Simulation summary

gaseous IrH2(SiH3)(CO)3 / ωB97X-D3(BJ) / dipole moment: 2.31 D
Pd5HgSe [P4/mmm], r2SCAN structure / PBEsol / product ρλ of resistivity and mean free path (constant mean free path, along a): 28.2 ×10⁻¹⁶ Ω m² / product ρλ of resistivity and mean free path (constant mean free path, along c): 25.6 ×10⁻¹⁶ Ω m² / product ρλ of resistivity and mean free path (constant mean free path, from the conductivity's mean over directions): 27.3 ×10⁻¹⁶ Ω m²
Cu2O(100) with 5.6 bridging OH per nm² (a model of copper's native oxide), reaction O-H* + Ru(C6H6)(chd) → O-Ru(chd)(C6H6·H)* (Ru(C6H6)(chd) = (benzene)(1,3-cyclohexadiene)ruthenium), 1.43 nm² cell / r2SCAN+rVV10 (remark: this method missed its lab check on barriers; a lower path may exist) / activation barrier (from the adsorbed state): 1.73 eV / transition-state energy (relative to the separated reactants): 0.74 eV
aqueous-phase conversion of [In(H2O)6]³⁺ to [In(C3H6NO2)(H2O)4]²⁺ by uptake of C3H6NO2⁻ and loss of 2 H2O, ligand, in any protonation state: L-alaninate / DLPNO-CCSD(T)/CBS//B3LYP-D4 plus ωB97M-V/SMD solvation with no outer waters (remark: the same calculation in ωB97M-V/SMD missed its lab check; the method's mean absolute error on like measurements is 9.5 log units) / log10 of the binding constant at 25 °C: 20.7
substrate-free ZrO2 film with a thickness of 8 cation layers, cut parallel to the (011) plane of the polar Pca21 crystal, c as the polar axis, uptake of 3 HF per surface in a 38 Å² cell / one-shot HSE06 on r2SCAN+rVV10 orbitals and geometries (remark: not checked against measurements; sensitive to the arrangement of H; the k-mesh can miss a band edge) / electron affinity (from the bulk band edge, polarization's positive face): 2.10 eV / electron affinity (from the bulk band edge, polarization's negative face): 3.47 eV
m-hafnium dioxide, substitutional La on the Hf site, q = -1, defect density 1×10²⁰ cm⁻³, without phonon-carrier scattering / HSE06 (partly with r2SCAN force constants) + T-matrix and Boltzmann transport (remark: the same calculation in r2SCAN missed its lab check on dopants that give free carriers; the defect's scattering is probably a little low; the host's anharmonic force constants fit less well than usual) / mean phonon-defect scattering rate (1.5 THz): 4.2 ns⁻¹ / mean phonon-defect scattering rate (2 THz): 15 ns⁻¹ / mean phonon-defect scattering rate (3 THz): 58 ns⁻¹ / mean phonon-defect scattering rate (4 THz): 65 ns⁻¹ / mean phonon-defect scattering rate (6 THz): 71 ns⁻¹ / mean phonon-defect scattering rate (8 THz): 110 ns⁻¹
Li3In2 [R-3m], DFT-r2SCAN optimised crystal structure / LAK + Boltzmann transport with a constant relaxation time (remark: the same calculation in r2SCAN missed its lab check on Hall coefficients for a constant mean free path) / ordinary weak-field Hall coefficient at 295 K (negative if electron-like) (field along a): 1.92 ×10⁻¹⁰ m³/C / ordinary weak-field Hall coefficient at 295 K (negative if electron-like) (field along c): 4.86 ×10⁻¹⁰ m³/C / ordinary weak-field Hall coefficient at 295 K (negative if electron-like) (averaged over directions): 2.90 ×10⁻¹⁰ m³/C
rutile TiO2 with 1 Al for Ti and 1 Ta for Ti in 8 formula units, lowest arrangement found, (110) film clamped to the lattice of SnO2, space group Cm, the ideal rutile cell's axes a ≤ b / r2SCAN+rVV10 (remark: not checked against measurements; functionals give different space groups; for one orientation of the dopants; undoped rutile TiO2 comes out much too soft; includes local shifts around the defects) / mean polar displacement of Ti along a: 0.079 Å / mean polar displacement of Ti along b: 0.079 Å / mean polar displacement of Ti along c: 0.229 Å
wurtzite GaN alloyed with Zn and Ti at 8.33% and 8.33% of the cation sites, respectively, (0001)-oriented film at +2% biaxial strain, single Ga40Zn4Ti4N48 special quasirandom structure / r²SCAN (remark: not checked against measurements) / lattice constant a: 3.267 Å / lattice constant c: 5.125 Å
zinc-blende GaAs [F-43m], interstitial As, charge 0, spin 1/2, about Cs symmetry, nucleus: As with 4 Ga at 2.43 to 2.48 Å, 4.63 Å from the atom with the most spin, mean of 2 alike / PBEsol on HSE06 geometries (remark: the isotropic part lacks core polarization; in a test radical the isotropic part was over 25% off the all-electron value) / isotropic ⁷⁵As hyperfine coupling a: 114 MHz / axial ⁷⁵As hyperfine coupling b (A∥ = a + 2b): 12.0 MHz
fluorine-doped silicate glass (SiOF) with 7 at% F (Si36F8O68 supercell), reaction Si-F + HBr → Si-Br + HF of one molecule with one Si-F bond, single 1.58 Å bond chosen as typical, d(Si–F) = 1.58 Å and d(Si–O) = 1.60, 1.60, 1.63 Å at the attacked Si, leaving F coordinated to 1 Si / PBE0-D3(BJ) on r2SCAN+rVV10 geometries (remark: not checked against measurements; the glass is a bond-switching model) / energy of the molecule beside the bond before it reacts (relative to the free gas and the empty glass): -0.11 eV
amorphous indium gallium zinc oxide with an atomic ratio of In:Ga:Zn = 5:1:6, Zn atom (bonded to 5 O; 2.79 Å from the defect) at interstitial H (charge +1; as a hydroxyl; nearest metals Zn at 2.6 Å, Zn at 2.6 Å, In at 2.6 Å, Zn at 2.8 Å and Zn at 2.8 Å) / LAK on r2SCAN geometries (remark: such values missed their lab check; a learned potential made the glass; includes a lasting rearrangement of the glass) / quadrupole coupling C_Q of ⁶⁷Zn: -17.8 MHz
reaction CNH* → CN* + H* on Si-terminated ZrSi2(021) (axes c < a < b) / optB88-vdW//rev-vdW-DF2 (remark: the same calculation in rev-vdW-DF2 missed its lab check) / activation barrier from the adsorbed reactant: 0.76 eV
Ru_i in amorphous Al3O3N, q = -1, ensemble mean over amorphous models, lowest-energy site in each / r²SCAN (remark: a learned potential made the glass) / Bader charge of Ru: -0.83 e / net spin moment: 1 μB
4H-carborundum [P63mc], interstitial Ta, 4H polytype, charge 0, spin 1/2, about C3v symmetry, nucleus: Si with 4 C at 1.78 to 2.01 Å and 1 Ta at 2.25 Å, 2.25 Å from the atom with the most spin, mean of 3 alike / r2SCAN on HSE06 geometries (remark: the isotropic part lacks core polarization) / isotropic ²⁹Si hyperfine coupling a: 8.61 MHz / axial ²⁹Si hyperfine coupling b (A∥ = a + 2b): -2.06 MHz
reaction Ir(EtCp)(CO)2* + H* → Ir(CO)2* + EtCpH* on Ir(111), EtCpH: 1-ethylcyclopentadiene / rev-vdW-DF2 (remark: this method puts whole depositions too far uphill) / reaction energy (each species adsorbed separately): 0.17 eV
gas-phase reaction MoCl5 + HF → MoFCl4 + HCl / CCSD(T)//PBE0-D3(BJ) (remark: not checked against measurements) / reaction enthalpy at 298 K: -1.7 kJ/mol
amorphous indium gallium zinc oxide with an atomic ratio of In:Ga:Zn = 3:1:1, In atom (bonded to 5 O at 2.06 to 2.38 Å), non-defective cell, melt-quench realization 4 / r²SCAN (remark: such values missed their lab check, which had only other elements; a learned potential made the glass) / quadrupole coupling C_Q of ¹¹⁵In: 157 MHz / field-gradient asymmetry η: 0.77
the gas-phase ion-pair formation e⁻ + Si(NH2)(NMe2)3 → Si(NMe2)3⁺ + NH2⁻ + e⁻ / PBE0-D3(BJ)//ωB97X-D3(BJ) (remark: not checked against measurements) / thermochemical threshold energy at 0 K: 8.98 eV
tBuCOOH adsorbed on α-cristobalite SiO2(101) with 2.4 OSiMe3 and 2.4 OH per nm², coverage 0.61 per nm², reacted: C6H13O2 (with CH3 from the surface, on Si) / r2SCAN+rVV10 (remark: not checked against measurements; one of several forms of this termination; other products may be lower) / reactive adsorption energy from the gas (negative if exothermic): -1.39 eV
amorphous indium gallium zinc oxide with an atomic ratio of In:Ga:Zn = 1:1:4, O atom (bonded to 2 Ga and 1 Zn at 1.86 to 1.89 Å), non-defective cell, melt-quench realization 3 / LAK on r2SCAN geometries (remark: such values missed their lab check; a learned potential made the glass) / quadrupole coupling C_Q of ¹⁷O: 5.04 MHz
gas-phase dissociative ionization e⁻ + SiMe3(CF3) → SiMe2(CF3) + CH3⁺ + 2 e⁻ / ωB97M-V//ωB97X-D3(BJ) (remark: not checked against measurements) / thermochemical threshold energy at 0 K: 13.83 eV
bare Cu(111), reaction Cu(hfac)2 → Cu(hfac)* + hfac* (Cu(hfac)2 = bis(hexafluoroacetylacetonato)copper), 1.48 nm² cell, gas at 10 Pa / transition-state theory on rev-vdW-DF2//r2SCAN+rVV10 (remark: this method missed its lab check on sticking probabilities; a lower, reacted state exists; the adsorbed molecule has a nearly broken bond) / Arrhenius activation energy of the reaction from the adsorbed state (250 °C): 0.03 eV / log10 of the rate constant of the reaction from the adsorbed state in s⁻¹ (250 °C): 11.5 / log10 of the forward rate per site in s⁻¹, ignoring the reverse reaction (250 °C): 4.0
La2Al3Ge4 [Cmce], r2SCAN structure, axes a < c < b / LAK + Boltzmann transport with a constant relaxation time (remark: the same calculation in r2SCAN missed its lab check on Hall coefficients for a constant mean free path; the mean Hall coefficient's sign depends on the scattering that is assumed; so anisotropic that a polycrystal's value can lie far from the mean) / ordinary weak-field Hall coefficient at 295 K (negative if electron-like) (field along a): -1.09 ×10⁻¹⁰ m³/C / ordinary weak-field Hall coefficient at 295 K (negative if electron-like) (field along b): 6.33 ×10⁻¹⁰ m³/C / ordinary weak-field Hall coefficient at 295 K (negative if electron-like) (field along c): -2.49 ×10⁻¹⁰ m³/C / ordinary weak-field Hall coefficient at 295 K (negative if electron-like) (averaged over directions): 0.918 ×10⁻¹⁰ m³/C
zinc monoxide, vacancy on the Zn sublattice, -2 charge state, 1 × 10²⁰ defects per cm³, excluding scattering by free carriers, isotropic average / r2SCAN + T-matrix and Boltzmann transport (remark: this method missed its lab check on dopants that give free carriers; the defect's scattering is probably a little low; a lower structure may have been missed; this charge state may not be the stable one; rough, as an atom is too loosely held to be harmonic) / reduction of the lattice thermal conductivity at 300 K: 53 % / added thermal resistivity at 300 K: 24 m K/kW
(110) surface of molybdenum with a 2×1 superstructure of oxygen in threefold hollows at half-monolayer coverage, surface Mo atom (bonded to O and 10 Mo, and to N of the adsorbate; 1.0 Å below the adsorbate-free surface's top heavy atom; one of 2 alike) beside intact adsorbed ZrCp(NMe2)3, areal coverage of 0.89 per square nanometer / r2SCAN+rVV10 (remark: at best metastable, as a reacted form is lower) / bond length Mo-O: 2.15 Å / shortest bond length Mo-Mo: 2.56 Å / longest bond length Mo-Mo: 3.30 Å / bond length Mo-N (to the adsorbate): 2.39 Å
Pca2₁ HfO2 with 6.25% Si on the cation sites, (001) layer under equibiaxial strain of -2%, one Hf30Si2O64 special quasi-random cell, domain-wall-free switching with interchange of spacer and polar sublayers / r2SCAN+rVV10 (remark: this method missed its lab check; real films switch at far lower fields) / intrinsic coercive field from the path's steepest slope (forward): 14.6 MV/cm / intrinsic coercive field from the path's steepest slope (backward): 14.6 MV/cm
AbA CaC AcA CaC AbA polytype of 5-layer WS2, site letters run upward through the stack, cations lowercase and anions uppercase / HSE06 on r2SCAN+rVV10 geometries (remark: not checked against measurements) / valence band maximum relative to the vacuum above (at Γ): -5.576 eV / share of the valence band maximum on layer 1 from the bottom: 7 % / share of the valence band maximum on layer 2 from the bottom: 26 % / share of the valence band maximum on layer 3 from the bottom: 34 % / share of the valence band maximum on layer 4 from the bottom: 26 % / share of the valence band maximum on layer 5 from the bottom: 7 %
tetragonal barium titanium oxide [P4mm], interstitial Cl / HSE06 (remark: the perfect host is probably unstable at 0 K; the guest may have taken a host atom's site) / distance from the Cl atom to its nearest neighbour, Ti (charge +1): 2.37 Å / distance from the Cl atom to its nearest neighbour, Ti (charge -1): 2.42 Å
a-In2O3, In atom (bonded to 6 O; to 5 O without the defect; 3.98 Å from the defect) at an O vacancy holding one H (charge -1; as H on metal; the missing O was bonded to 3 In; nearest metals In at 2.1 Å, In at 2.4 Å, In at 2.5 Å, In at 3.2 Å and In at 3.6 Å) / LAK on r2SCAN geometries (remark: such values missed their lab check, which had only other elements; a learned potential made the glass; it may ionize in a larger cell; metals trap two of the electrons, and in HSE06 such forms are almost never as stable as charge +1; includes a lasting rearrangement of the glass) / quadrupole coupling C_Q of ¹¹⁵In: -296 MHz
gaseous MnBr(CO)4⁻, doublet, anion of: bromotetracarbonylmanganese / ωB97X-D3(BJ) / zero-point energy: 0.937 eV
defect complex of an oxygen vacancy and an added nitrogen atom near the a-SiO2/a-InGaZnO4 heterointerface (model 2), at a depth of 5.7 Å in amorphous SiO2 from interface 1 / r²SCAN (remark: one site in one model; not checked against measurements) / binding energy (positive if bound) relative to a free N atom (charge +1 before and after): 3.83 eV / binding energy (positive if bound) relative to a free N atom (charge 0 before and after): 4.70 eV / binding energy (positive if bound) relative to a free N atom (Fermi level at the VBM of amorphous InGaZnO4): 3.14 eV / binding energy (positive if bound) relative to a free N atom (Fermi level at mid-gap of amorphous InGaZnO4): 4.65 eV / binding energy (positive if bound) relative to a free N atom (Fermi level at the CBM of amorphous InGaZnO4): 4.70 eV